| Compound | Symmetry | Method | Result |
|---|---|---|---|
| TaW3 | Immm | EAM (force field) | GH 130.2 GPa; E_Hill 337.2 GPa; VRH Poisson's ratio 0.295; polycrystalline P-wave velocity 4.898 km s⁻¹; shear sound speed (polycrystalline) 2.642 km s⁻¹; θD from the mean sound velocity 346.3 K |
| Fe2CuAl3 | P4/mmm, No. 123 | MACE-MPA-0 (machine-learned potential) | GH 80.16 GPa; E_Hill 203.5 GPa; elastic stiffness constant C11 202.9 GPa; elastic stiffness constant C12 119.0 GPa; elastic stiffness constant C13 117.6 GPa; elastic stiffness constant C33 207.7 GPa |